First-principles data

| formula | symmetry | functional | mean atomic volume [A^3/atom] |
|---|---|---|---|
| Bi1 Cu1 O2 | C2/m | PBEsol0 | 17 |
| At1 Cu1 | F$\bar{4}$3m | PET-MAD-S 1.6 (machine-learned potential) | 30 |